DFT results

GGA-PBEsol run on rock-salt indium(III) arsenide (space group Fm3̄m, #225) finished: formation enthalpy = -0.1 eV atom⁻¹; vs expt.: InAs (F-43m): formation enthalpy = -58.6 kJ/mol, or -0.304 eV/atom (298 K)
LAK run on Ta2GeSi3 (space group Amm2) finished: formation enthalpy = -0.2 eV atom⁻¹